Simulation summary

HSE06 run on monoclinic HfO2 (space group P21/c), vacancy of O, charge -2, spin 1, on the O site with 4 Hf at a mean 2.20 Å, about C1 symmetry, nucleus: O with 4 Hf at 2.11 to 2.25 Å, 4.53 Å from the atom with the most spin (remark: the ground state is unsure) finished: isotropic ¹⁷O hyperfine coupling a = -2.12 MHz, axial ¹⁷O hyperfine coupling b (A∥ = a + 2b) = -1.67 MHz, quadrupole coupling eQVzz/h of ¹⁷O = 0.46 MHz, field-gradient asymmetry η = 0.75, net spin on the atom (in its Voronoi cell) = 0.045 electrons, net p spin on the atom (in its PAW sphere) = 0.007 electrons